With ωB97X-D3(BJ), we obtain for gaseous Zr(SMe)4⁻ (doublet, anion of: tetrakis(methanethiolato)zirconium) a shortest Zr-S distance (center to ligand) of 2.457 Å, a longest Zr-S distance (center to ligand) of 2.481 Å, a smallest S-Zr-S angle of 100 degrees and a largest S-Zr-S angle of 115 degrees.